First-principles data

Co2Fe3Ni (P-3m1, trigonal), (11-20) facet, 6.0 Å film | r2SCAN+rVV10 | magnetic moment: 2.24 μB per atom
HfPb4S12Zr3 (Pm, monoclinic) | DFT-LDA | hole mass (harmonic mean over directions): 0.566 m_e | energy of mixing from PbZrS3 and PbHfS3 in the Pnma structure: 0.103 meV/atom
CuPt-ordered GaInP2 (R3m, rhombohedral) | PET-OMat-S (machine-learned potential) | formation energy: -0.29 eV per atom
4H-cadmium diiodide (P63mc, hexagonal), free-standing 2D crystal, 2 layers | r2SCAN+D4 | electron effective mass: 0.46 electron masses
Sc2InAlN4 (C2/m), (010) surface, 7.9 Å film | DFT (PBEsol) (remark: doubtful: it includes the strain energy of another functional's geometry) | surface energy: 2.45 J/m²
Ge4NbTi (F222, orthorhombic), (110) facet, 6.5 Å film | r2SCAN meta-GGA (remark: doubtful: it includes the strain energy of another functional's geometry) | surface energy: 1.39 J/m²
calcium dicarbide-II, (010) facet, 4.1 Å film | DFT (PBE) (remark: doubtful: it includes the strain energy of another functional's geometry) | surface energy: 0.73 J/m²
zinc silicon nitride (R-3m, rhombohedral) | rev-vdW-DF2 | calculated smallest direct gap: 2.639 eV
MoSeTe (C2/m, monoclinic) | DFT-LDA | hole mass (harmonic mean over directions): 1.129 m_e
CuAu-ordered AlGaN2 | r2SCAN meta-GGA | volume: 10.9 Å³ per atom
Li7Mg (P-6m2), neutral H interstitial, 48-atom cell | DFT (PBEsol) | density of states within about 0.4 eV of the Fermi level: 0.432 states/eV per atom
Al7MnZr4 (Amm2, orthorhombic) | MACE-MPA-0 (machine-learned potential) | volume: 17.4 Å³ per atom
cubic barium dichloride (Fm-3m, cubic), (111) facet, 4.3 Å film | DFT (PBE) | surface energy: 0.18 J/m²
GePb2 (I-4m2, tetragonal), (100) facet, 7.0 Å film | PW91 | work function: 3.92 eV
Al5Zn2 (C2/m, monoclinic), (100) facet, 9.4 Å film | rev-vdW-DF2 (remark: doubtful: it includes the strain energy of another functional's geometry) | surface energy: 0.98 J/m²
GaInO3 (R3c), (11-20) surface, 10.5 Å film | r2SCAN meta-GGA | ionization energy: 7.23 eV
alpha-PbO2-type titanium(IV) oxide, (010) facet, 8.2 Å film | DFT (PBE) | ionization energy: 7.16 eV; vs observed: TiO2 (phase not stated): ionisation energy 7.3 eV
NaCl-type cadmium(II) sulfide, (110) facet, 17.2 Å film | HSE06 hybrid DFT | calculated band gap: 0.84 eV; vs observed: bulk CdS (wurtzite, P63mc): band gap 2.45 eV
Ge2SbAuTe5 (P3m1) | DFT (PBE) | density of states within about 0.4 eV of the Fermi level: 0.514 states/eV per atom
GeO4Sn (Cmmm, orthorhombic) | rigid-ion Morse (force field) | volume: 10.6 Å³ per atom
chalcopyrite As2BeSi, (110) facet, 11.3 Å film | WC (remark: doubtful: it includes the strain energy of another functional's geometry) | surface energy: 0.99 J/m²
dhcp Al (P63/mmc) | DFT (PBE) | density of states within about 0.2 eV of the Fermi level: 0.405 states/eV per atom | mean Fermi velocity: 13.02 10⁵ m/s
Al2CoCu (P4/mmm, tetragonal), neutral Co on the Al site, 32-atom cell, from the pure elements | PET-OMat-S (machine-learned potential) | formation energy: 1.08 eV
C2TaZr (R-3m, rhombohedral), neutral Ta on the Zr site, 28-atom cell, from the pure elements | PET-OMAD-S (machine-learned potential) | formation energy: 0.77 eV
AsGa2N (P-4m2, tetragonal), substitutional C impurity at the N site, 1 in 8 | DFT (PBEsol) | lattice constant a: 3.555 Å | lattice constant c: 5.197 Å | mean distance from the doped site to its 4 nearest neighbours: 2.025 Å | change in volume per atom: 0.106 %
GePt2SiTi2 (R3m, rhombohedral) | HSE03 | calculated smallest direct gap: 1.855 eV
O4SiSn (P2, monoclinic) | DFT (PBE) (remark: doubtful) | hole mass (harmonic mean over directions): 3.516 m_e
InNaSe2 (R-3m, rhombohedral), substitutional P impurity at the Se site, 1 in 14 | RPBE (remark: doubtful: it includes the strain energy of another functional's geometry) | substitution energy: 2.34 eV
Hf2TiCN2 (Imm2), neutral N-on-C antisite, 30-atom cell | r2SCAN meta-GGA | density of states within about 0.4 eV of the Fermi level: 0.310 states/eV per atom
orthorhombic magnesium silicon nitride, (100) facet, 10.6 Å film | PBE+D3 (remark: doubtful: it includes the strain energy of another functional's geometry) | surface energy: 2.37 J/m²
SnGeSb4Se4Te4 (Cm), sheet, 1 layer | HSE06 hybrid DFT (remark: doubtful: the step to a band edge, which was taken from another method's bands, may not hold here) | calculated smallest direct gap: 0.414 eV
AlLuNiRe (F-43m, cubic) | DFT (PBEsol) | lattice constant a: 6.271 Å